Computed values

[DFT-HSE06] cubic In2O3, Bi_In defect, C2-symmetric In site, charge +2: d(Bi–O) for the 2 closest O atoms = 2.08 Å, radial force constant kr between Bi and each of its 2 nearest O neighbours = 10.7 eV/Å², bismuth–oxygen separation for the 3rd to 4th closest neighbouring oxygen atoms = 2.12 Å, Bi–O stretching force constant for the 3rd to 4th nearest O atoms = 8.6 eV/Å², Bi–O distance (5th to 6th nearest O atoms) = 2.15 Å, radial spring constant between bismuth and the 5th to 6th closest oxygen atoms = 7.0 eV/Å²